First-principles data

Task: estimate the r2SCAN+rVV10 result for an α-In$_2$Se$_3$ bilayer whose upper layer (4-fold side up) shifts laterally from BaCcB to CbAaC over an AbBcA lower layer (4-fold side down) (strain: -2% biaxial, stacking order: bottom → top, anions: uppercase) (remark: not checked against measurements; a layer's own planes slip at some shifts, so it may keep its form only by symmetry; a change to the β form may be easier than sliding).
Answer: sliding barrier 18.98 meV per unit cell and sliding barrier per area 1.407 meV/Å²

Task: estimate the rev-vdW-DF2 result for a parallel bilayer of H-MoTe2 sliding from AbA BcB to AbA CaC stacking (under a vertical pressure of 0.5 GPa, sites lettered from the bottom, anions in capitals) (remark: not checked against measurements; sensitive to the choice of valence shells).
Answer: sliding barrier 27.48 meV per unit cell, sliding barrier per area 2.557 meV/Å² and peak interlayer shear stress 637 MPa